Experimentally, Ge3N4 (phase not stated) has a formation enthalpy of -15.7 kcal/mol (298 K). At the revTPSS level, β-germanium nitride (P6₃/m, hexagonal) shows a formation energy of 0.0 eV atom⁻¹.